First-principles data

a (100)-oriented BaGaAl surface (P4/nmm) (6.7 Å thick layer) was studied in rSCAN (remark: doubtful: it includes the strain energy of another functional's geometry), where its specific surface energy equals 0.71 J/m2.
Within DFT (LDA), a (100)-oriented HfZrN₂O surface (I4mm) (8.0 Å thick layer) is found to have an ionisation energy of 5.10 eV.